First-principles data

Task: estimate the r²SCAN ΔSCF on r²SCAN+rVV10 geometries result for a C atom (in C3H9HfNO; bonded to 2 H, N and C) of the adsorbed product of the step (O)2Hf(NEtMe)2* + H2O → (O)2Hf(NEtMe)(OH)* + HNEtMe (earlier: Hf(NEtMe)4 binds at O-H and loses NEtMe as HNEtMe, then the grafted group loses NEtMe as HNEtMe to another O-H) on amorphous SiO<sub>2</sub> surface at a coverage of 4.1 OH per nm² (surface coverage 0.69 nm⁻²) (remark: its lab check passed, but had no case like this; one small patch, and a learned potential made the glass; the surface is metastable, as it has a lower form; the product may have lower forms).
Answer: core-level C 1s binding energy (from the vacuum level of the adsorbate-free surface, calibrated to one measured line) 290.90 eV